Calculated properties

zinc-blende Si0.5Ge0.5, complex of a missing silicon atom and a missing germanium atom (v_Si–v_Ge), an ordered alloy, charge +1, spin 1/2, about Cs symmetry, nucleus: Si with 3 Ge at 2.42 to 2.54 Å, 3.65 Å from the atom with the most spin, mean of 2 alike; r²SCAN on HSE06 geometries (remark: the isotropic part lacks core polarization); isotropic ²⁹Si hyperfine coupling a: -34.4 MHz; axial ²⁹Si hyperfine coupling b (A∥ = a + 2b): -1.85 MHz
wurtzite Al0.83Sc0.17N alloyed with La at 12.5% of the cation sites, fully relaxed, single Al34Sc8La6N48 SQS; LDA (remark: not checked against measurements); lattice constant a: 3.274 Å; lattice constant c: 5.073 Å
VC (space group Fm-3m), interstitial H, most stable site, H next to 1 C, H taken from H2 gas; PBEsol on rescaled r²SCAN geometries (remark: not checked against measurements; run without spin, though r2SCAN would give the crystal moments); solution energy (without zero-point energy): 1.52 eV; solution energy (with zero-point energy from r2SCAN): 1.67 eV
amorphous SiO2 surface with an OH density of 4.1 nm⁻², RuO4 adsorbed on a full inhibitor layer of methanesulfonic acid (bound by MeSO3H + OH* → CH3SO3* + H2O; 3.4 per nm²), less one molecule per cell,, surface cell area 1.45 nm²; ωB97M-V//r²SCAN+rVV10 (remark: not checked against measurements; one patch of a glass that a learned potential made; the slab has a lower form); molecular adsorption energy (negative if bound): -0.58 eV
Si (Fd-3m) with B on 3.12% of the Si sites (1.5×10²¹ cm⁻³), periodic array of neutral dopants, at the undoped r2SCAN lattice; r²SCAN (remark: not checked against measurements); calculated change in the band gap from the dopants' lattice strain alone: -0.046 eV
amorphous InGaZnO4 generated with a cooling rate of 270 K/ps, O atom (bonded to 1 In and 3 Zn; 3.89 Å from the defect) at an O vacancy holding one H (charge +1; as H on metal; the missing O was bonded to 1 In, 1 Ga and 1 Zn; nearest metals Ga at 2.0 Å, In at 2.1 Å, Zn at 2.7 Å, In at 3.1 Å and Ga at 3.4 Å); LAK on r²SCAN geometries (remark: such values missed their lab check; a learned potential made the glass); quadrupole coupling C_Q of ¹⁷O: -1.76 MHz
H/Si(001)-(2×1) (fully covered apart from the reacting sites), band of the Ge-B stretch of BH2 bonded to Ge and Si (mixed with the Si-B stretch of BH2 bonded to Ge and Si; motion of the slab's own bonds; one mode per cell) at the reacting site after the step B2H6(g) → BH3* + BH3(g) (at the two atoms of one dimer (bare Si and bare Ge)), 2.4 nm² surface cell; rev-vdW-DF2 (remark: the product may have lower forms); mean length of the stretching bonds: 2.137 Å
monoclinic HfO2, complex of a missing oxygen atom and a tin atom occupying a hafnium lattice site (v_O–Sn_Hf), charge +2, on the O site with 3 Hf at 2.04 to 2.14 Å, atom: O with 3 Hf at 2.08 to 2.41 Å and 1 Sn at 2.13 Å, 2.1 Å from the defect; HSE06 ΔSCF on r²SCAN geometries (remark: such values missed their lab check); core-level O 1s binding-energy shift (relative to the same site in the perfect crystal): 0.92 eV; core-level O 1s binding-energy shift (relative to the mean over O's sites in the perfect crystal): 1.18 eV
single gas-phase pair of neutral Cd and Sn atoms, for the lowest-energy unrestricted determinant found; scalar-relativistic PBE0 (remark: unlike r2SCAN's); net number of unpaired spins (0.5 Å apart): 2
180° domain wall on the (10-10) plane in wurtzite Ga0.565Sc0.435N, zigzag-type IDB*, one random solid-solution snapshot, N = 216 sites; r²SCAN on r²SCAN+rVV10 geometries (remark: not checked against measurements); wall energy: 201 mJ/m²; mean barrier for the wall to move one step, held flat: 240 mJ/m²
ordered Hf0.5Zr0.5O2 (space group Cmmm), interstitial tantalum atom (Ta_i); G₀W₀@r²SCAN + r²SCAN relaxation energies (remark: a lower state may be missing; spin-orbit coupling matters here, and is left out; less sure for a partly filled d or f shell; a charge may not be stable; the host's gap may be too narrow; not converged with the cell's size; not checked against measurements); transition level above valence band (+3/+2): 4.19 eV; transition level above valence band (+2/+1): 4.15 eV; transition level above valence band (+1/0): 4.31 eV
Rh (space group Fm-3m), tensile loading in the [210] direction, uniaxial stress state; r²SCAN; Young's modulus (at small strain): 389 GPa